Calculated properties

rev-vdW-DF2 gives the reaction HCOOH* → HCOO* + H* on Ru(0001) precovered with 0.6 p-cymene per nm² (1.59 nm² cell, cymene: p-cymene) (remark: this method missed its lab check on clean surfaces' barriers; the clean surface's cell may differ in width) an energy of the transition state less that on the clean surface, both relative to the gas of -0.02 eV.